DFT results

Compound; Symmetry; System; Functional; Remark; Result
CoSi₂; Fm3̄m; free-standing (111) slab, 1.84 nm thick,, atomic layers: 18, termination: Si on Co (both surfaces), as-cut outer layer spacing: 0.77 Å, adsorbate: H (ordered, top surface), coverage: 8.2 atoms/nm²; r2SCAN; this method missed its lab check on elements' work functions; work function (mean of the top and bottom faces) 4.74 eV
uncovered (110) face of molybdenum; -; F atom (bonded to W) of intact adsorbed WF6, surface coverage 0.89 nm⁻²; PBEsol ΔSCF on r2SCAN+rVV10 geometries; "its lab check passed, but had no case like this; partly dissociated, with a bond stretched by over 18%; at best metastable, as a reacted form is lower"; core-level F 1s binding energy (from the Fermi level, calibrated to one measured line) 683.58 eV
WS₂ with 4 layers in the bottom-to-top sequence AbA, CaC, AcA, CbC; -; site letters run upward through the stack, cations lowercase and anions uppercase; HSE06 on r2SCAN+rVV10 geometries; not checked against measurements; computed band gap 1.7 eV
gaseous SnMe3F; -; name: fluorotrimethyltin; r2SCAN-D4//ωB97X-D3(BJ); not checked against measurements; "vertical ionization energy 9.72 eV; adiabatic ionization energy 8.94 eV"